When Na3TiOF5 (space group P21) is calculated with r²SCAN, the ΔH_f is -3.24 eV atom⁻¹.
We ran r²SCAN on Li2Ir (space group P6/mmm) and found that its ΔH_f is -0.22 eV atom⁻¹.
We ran HSE06+D3 on Ga(NH3)F3 (space group Aem2) and found that its ΔH_f is -1.68 eV atom⁻¹.
We ran r²SCAN on TaH (space group P4/mbm) (spin-paired calculation) and found that its ΔH_f is -0.14 eV atom⁻¹.
We ran r²SCAN on Rb2VOF5 (space group I4mm) and found that its ΔH_f is -3.06 eV atom⁻¹.
We ran r2SCAN+rVV10 on K2WCl6 (space group I4/mmm) and found that its ΔH_f is -1.69 eV atom⁻¹. In experiments on K2WCl6 (Fm-3m), the formation enthalpy is -1380 kJ/mol, or -1.589 eV/atom (single crystal, 298 K).
We ran r²SCAN on NaTiON (space group Pmmn) and found that its ΔH_f is -2.08 eV atom⁻¹.
When MgGaO(BO3) (space group Pnma) is calculated with r²SCAN, the ΔH_f is -2.58 eV atom⁻¹.
When Rb2NaBiBr6 (space group Fm-3m) is calculated with r2SCAN+rVV10, the ΔH_f is -1.49 eV atom⁻¹.
When H2O (space group Cmc21) is calculated with r²SCAN, the ΔH_f is -1.04 eV atom⁻¹. In experiments on H2O (ice, P63/mmc), the formation enthalpy is -292.72 kJ/mol (298 K).
We ran r²SCAN on Ag2TaNbO6 (space group P21) and found that its ΔH_f is -2.15 eV atom⁻¹.
We ran r²SCAN on SrNi2Sb2 (space group I4/mmm) and found that its ΔH_f is -0.56 eV atom⁻¹.
When KBaBi (space group Pnma) is calculated with HSE06, the ΔH_f is -0.82 eV atom⁻¹.
When Mg3ZnTa2O9 (space group P3c1) is calculated with r2SCAN+rVV10, the ΔH_f is -2.95 eV atom⁻¹.
We ran HSE06 on LaZn3N3 (space group P63/m) and found that its ΔH_f is -0.41 eV atom⁻¹.
We ran r2SCAN+rVV10 on Hg2NbS2 (space group Cmc21) and found that its ΔH_f is -0.77 eV atom⁻¹.
We ran r²SCAN on BiPaO4 (space group P4/mmm) and found that its ΔH_f is -2.83 eV atom⁻¹.
We ran r²SCAN on MoCuBeB2 (space group I-4m2) and found that its ΔH_f is -0.19 eV atom⁻¹.
When Sr3SbI3 (space group Pm-3m) is calculated with r2SCAN+rVV10, the ΔH_f is -1.75 eV atom⁻¹.
We ran r2SCAN+rVV10 on ZnSb2 (space group P42/mnm) and found that its ΔH_f is 0.06 eV atom⁻¹.
When LiWSbO6 (space group Pbcn) is calculated with r2SCAN+rVV10, the ΔH_f is -2.08 eV atom⁻¹.
We ran r²SCAN on SrHg(SCN)4 (space group I222) and found that its ΔH_f is -0.12 eV atom⁻¹.
When SrMg2Ge2O7 (space group C2/c) (spin-paired calculation) is calculated with r²SCAN, the ΔH_f is -2.50 eV atom⁻¹.
When ordered Hf0.5Zr0.5O2 (space group P-4m2) is calculated with GGA-PBEsol, the ΔH_f is -3.51 eV atom⁻¹.